First-principles data

1. tungsten silicide (WSi₂) in I4/mmm, tetragonal, copper diffusion by exchange with a vacancy, on W's site, paired with a vacancy of W: r2SCAN Cu magnetic moment at the saddle point 0.0 μ_B, V_rel (saddle point) 8.6 Å³, d_min(Cu-Si) at the TS 2.37 Å, d_min(Cu-W) at the TS 2.86 Å
2. Ti2AlN in P63/mmc, Cu migration by the interstitial mechanism: r2SCAN Cu magnetic moment at the saddle point 0.0 μ_B, V_rel (saddle point) 9.9 Å³, d_min(Cu-Al) at the TS 2.17 Å, d_min(Cu-Ti) at the TS 2.50 Å
3. Zr in P63/mmc, Cu migration by the interstitial mechanism: r2SCAN Cu magnetic moment in the lowest-energy configuration 0.0 μ_B, defect-induced volume change upon relaxation, lowest-energy state 15.7 Å³, shortest Cu-Zr distance in the lowest-energy state 2.45 Å
4. vanadium aluminium carbide (V₂AlC) in P6₃/mmc, hexagonal, copper diffusion by exchange with a vacancy, on Al's site, paired with a vacancy of Al: r2SCAN Cu magnetic moment at the saddle point 0.0 μ_B, V_rel (saddle point) 0.0 Å³, d_min(Cu-V) at the TS 2.70 Å, d_min(Cu-Al) at the TS 2.74 Å
5. niobium diboride (NbB₂) in P6/mmm, hexagonal, copper hopping between interstitial positions: r2SCAN Cu magnetic moment in the lowest-energy configuration 0.0 μ_B, defect-induced volume change upon relaxation, lowest-energy state 17.7 Å³, shortest Cu-B distance in the lowest-energy state 1.95 Å